Within HISS, a Re dopant on a Hf site (Re_Hf) in m-HfO2 (net spin 0 μB at charge +3 and 1 μB at charge +2) (remark: the host also self-traps holes; such values missed their lab check) is found to have a classical (Franck-Condon) emission energy for radiative hole capture at charge +2 of 0.47 eV and a vertical valence-band-to-defect transition energy, initial charge +3 of 2.45 eV.